First-principles data

At the rev-vdW-DF2 level, the band of the O-H stretch of weakly hydrogen-bonded OH bonded to Si (the higher in wavenumber of 2 such; one mode per cell) at the reacting site after the step O-SiMe3* + BCl3 → O-BCl2* + SiMe3Cl (earlier: SiMe3(NMe2) binds at O-H and loses NMe2 as HNMe2) on α-cristobalite SiO2(101) slab bearing 4.9 single silanols (≡Si-OH) per square nanometer of surface (A_cell = 1.6 nm²) (remark: such values missed their lab check in r2SCAN+rVV10; the product may have lower forms) shows an ω_harm of 3688 cm-1.